crystal  system  theory  remark  nearest-neighbour Ag–Al spacing (minimum) [Å]  nearest-neighbour Ag–Cu spacing (minimum) [Å]  Bader charge qB of the Ag impurity [e]  expansion normal to the boundary relative to the clean boundary [Å]
Ag substituting for Al at the Σ5 (310)[001] symmetric tilt grain boundary in θ-CuAl2  solute coverage 2.2 atoms/nm²  r2SCAN meta-GGA  may include another fault beside the boundary  2.69  2.93  -0.67  0.01